Simulation summary

compound  case  functional  result
monoclinic (P21/c) Hf0.5Zr0.5O2 with N on 3.12% of the anion sites and F on 3.12% of the anion sites  stress-free, one quasi-random Hf16Zr16O60N2F2 cell  r2SCAN+rVV10  average Born effective charge of Hf 5.19 e; average Born effective charge of Zr 5.18 e; average Born effective charge of O -2.61 e; average Born effective charge of N -3.18 e; average Born effective charge of F -1.58 e
polar orthorhombic (Pca21) Hf₀.₅Zr₀.₅O₂ with Se on 1.56% of the anion sites  fully relaxed Hf₁₆Zr₁₆O₆₃Se supercell, one special quasi-random structure  r2SCAN+rVV10  average Born effective charge of Hf 5.27 e; average Born effective charge of Zr 5.32 e; average Born effective charge of O -2.66 e; average Born effective charge of Se -1.66 e